r²SCAN predicts that Au1 Ba2 Ge3 (P6̄m2) has an imaginary part of the interband dielectric function at 0.5 eV of 23, an imaginary part of the interband dielectric function at 0.75 eV of 15, an imaginary part of the interband dielectric function at 1 eV of 14, an imaginary part of the interband dielectric function at 1.25 eV of 14, an imaginary part of the interband dielectric function at 1.5 eV of 16 and an imaginary part of the interband dielectric function at 2 eV of 13. r²SCAN gives Pd3 Si1 (I4̄) a free-carrier plasma frequency of 3.66 eV, a r.m.s. Fermi speed of 4.18 ×10⁵ m/s, a bulk resistivity × electron mean free path of 16.6 ×10⁻¹⁶ Ω m², a minimum plasma frequency of 3.53 eV, a highest plasma frequency ωp in any direction of 3.91 eV and a resistivity–mean free path product along the best axis of 14.6 ×10⁻¹⁶ Ω m². r2SCAN+rVV10 gives As1 Bi1 Sr3 (Pmmn) a K/μ of 1.61, a longitudinal acoustic velocity of 3.54 km/s, a shear sound velocity of 2.06 km/s, an average sound velocity of 2.29 km/s, a Debye temperature (ΘD) of 206 K and a theoretical minimum κL of 0.39 W/m-K. r²SCAN gives ZrZn2Ge (I4/mmm) an abs(CQ) for Ge of 57.7 MHz and a maximum germanium nuclear quadrupole resonance (NQR) frequency of 9.61 MHz. r²SCAN predicts that Fe14ZnSi (P4/mmm) has a mean atoms-in-molecules (AIM) basin volume for Fe of 11.5 Å³, a mean atoms-in-molecules (AIM) basin volume for Zn of 11.9 Å³ and a mean atoms-in-molecules (AIM) basin volume for Si of 13.9 Å³. r²SCAN gives Ag3 Mg2 Zn1 (Cmmm) a mean atoms-in-molecules (AIM) basin volume for Mg of 6.2 Å³, a mean atoms-in-molecules (AIM) basin volume for Ag of 25.4 Å³ and a mean atoms-in-molecules (AIM) basin volume for Zn of 14.4 Å³. r2SCAN+U shifted to the HSE06 gap gives Sr3CaV4O12 (Cm) a long-wavelength limit of the optical refractive index n∞ of 2.67, a clamped-ion dielectric permittivity ε(∞) of 7.11, a 589 nm refractive index of 3.73, a Δn (long-wavelength limit) of 0.255, a birefringence at a wavelength of 589 nm of 0.943 and an E_onset (direct absorption, α = 1/μm) of 2.18 eV. r2SCAN+U+rVV10 predicts that Br8 Cs1 Mn2 Sn1 (P3̄) has a μ_0M_s of 0.27 T. r²SCAN gives the 119Sn Mössbauer spectrum of NbPd6Sn (P4/mmm) a Sn Mössbauer shift δ (w.r.t. CaSnO₃ or SnO₂) of 1.62 mm/s, an electric quadrupole splitting at the tin nucleus of 0.05 mm/s, a main component Vzz of the EFG tensor at Sn of -0.59 ×10²¹ V/m² and a (Vxx − Vyy)/Vzz at the Sn site of 0.00. r2SCAN+rVV10 gives Au2 I4 Rb1 Tl1 (I222) a NN Au–I separation of 2.59 Å, a NN Tl–I separation of 3.49 Å and a NN Rb–I separation of 3.62 Å. r²SCAN gives CaLaPd2Pt6B2 (P6/mmm) a lightness in the CIE L*a*b* color space of 79, a CIELAB a* (+ red, − green) of 3, a yellowness (b*) of 4 and a chroma C* of 5. r²SCAN predicts that In1 Pd12 Y3 (P4/mmm) has an imaginary part of the interband dielectric function at 3 eV of 19 and an imaginary part of the interband dielectric function at 5 eV of 8.9. r²SCAN predicts that TiW (Cmmm) has a ρλ product along the least favorable axis of 13.1 ×10⁻¹⁶ Ω m² and a spin polarization of the current of 25 %. r2SCAN+rVV10 predicts that Na5 Np1 Te4 (Immm) has an electron effective mass mn* (density of states) of 12 m0, an effective density of states in the conduction band at 300 K of 1e+21 per cm³, a splitting between the lowest CB and the next like-spin CB of 0.02 eV, a valence-band hole effective mass of 3.7 m0, a valence band DOS mass of 7.3 m0 and a Nv at 300 K of 4.9e+20 per cm³. r²SCAN gives B6 Ca1 Cr2 (Immm) a second-order elastic constant C44 of 187 GPa, a second-order elastic constant C55 of 197 GPa and a second-order elastic constant C66 of 193 GPa. r²SCAN predicts that Sr2RhIr2 (Immm) has a logarithmic volume derivative of the magnetic moment of 2.01 and a bulk modulus of 92.2 GPa. r²SCAN gives Ag1 Al1 Zr1 (Pnma) a width of the hyperbolic region of 0.00 eV and a mean interband ε″ (800–2500 nm) of 45. r²SCAN gives La1 P1 Pd1 (P6₃/mmc) an optical dielectric constant (real part, 633 nm) of 11 and an imaginary part of the dielectric function at 633 nm of 22. r²SCAN predicts that the 193Ir Mössbauer spectrum of Ge2 Ir2 Nb1 Ta1 (Pm) has an average isomer shift relative to Ir metal of 1.28 mm/s. r²SCAN gives Ag8 Ga1 In4 (Pmm2) a volume per atom of 19.7 Å³/atom. r²SCAN predicts that Fe2 Ni1 Zn1 (P4mm) has a NN Fe–Ni separation of 2.49 Å, a NN Ni–Zn separation of 2.51 Å and a shortest Fe–Fe distance of 2.55 Å. r²SCAN predicts that Cu2 Gd1 La1 O2 Te2 (P4mm) has a mean local plus induced spin moment per Gd atom of 7 μB. r2SCAN+rVV10 gives P (P2/m) a pressure derivative of the band gap of -147 meV/GPa, a calculated band gap volume deformation potential of 3.49 eV, a calculated volume deformation potential of the minimum direct band gap of 3.27 eV and a bulk modulus of 23.8 GPa. Experimentally, P (black, Cmce) has a bulk modulus of 30 GPa. r²SCAN gives In1 Pt1 Tm1 (P6̄2m) a second-order elastic constant C11 of 168 GPa, a second-order elastic constant C12 of 102 GPa, a second-order elastic constant C13 of 97.3 GPa, a second-order elastic constant C33 of 130 GPa and a second-order elastic constant C44 of 54.9 GPa. r2SCAN shifted to the HSE06 gap gives half-Heusler HfIrSb a long-wavelength limit of the optical refractive index n∞ of 3.67, a clamped-ion dielectric permittivity ε(∞) of 13.5, a 589 nm refractive index of 4.25, an E_onset (direct absorption, α = 1/μm) of 1.72 eV, a calculated absorption onset relative to the band gap of 0.06 eV and an E_onset (direct absorption, α = 10/μm) of 2.64 eV. r²SCAN gives Nb1 W1 (Cmmm) a reflectance at a wavelength of 450 nm of 56 %, a reflectance at a wavelength of 550 nm of 58 %, a reflectance at a wavelength of 633 nm of 60 % and a reflectance at a wavelength of 650 nm of 61 %. r²SCAN predicts that TaNbSb4 (Cm) has a Ta 5d orbital occupancy per atom of 4.2, a centre of gravity of the occupied Ta 5d states with respect to the Fermi energy of -2.38 eV, a Nb 4d orbital occupancy per atom of 4.5, a centre of gravity of the occupied Nb 4d states with respect to the Fermi energy of -2.31 eV, a Sb 5s orbital occupancy per atom of 1.6 and a centre of gravity of the occupied Sb 5s states with respect to the Fermi energy of -9.59 eV. HSE06 predicts that Pt1 S2 (R3̄m) has a calculated band gap of 1.50 eV. In the lab, Pt1 S2 (P-3m1) shows a band gap of 0.95 eV. r2SCAN+rVV10 predicts that Bi2 Cs2 S5 Zn1 (Pnma) has a volume per atom of 29.4 Å³/atom. r²SCAN gives Be1 Si1 Zr1 (P6₃/mmc) a PDOS(EF) of zirconium 4d orbitals per eV per atom of Zr of 0.29 and a PDOS(EF) of silicon 3p orbitals per eV per atom of Si of 0.041. r2SCAN+rVV10 gives C₁₂H₂₀Cl₂N₂O₂Pd (P2₁) an avg. Bader charge (N) of -1.18 e, an avg. Bader charge (H) of 0.04 e, an avg. Bader charge (Pd) of 0.78 e, an avg. Bader charge (C) of 0.35 e, an avg. Bader charge (O) of -1.10 e and an avg. Bader charge (Cl) of -0.56 e. r²SCAN predicts that Au1 Mg2 Sc1 (F4̄3m) has a ΔHf of -0.45 eV/atom.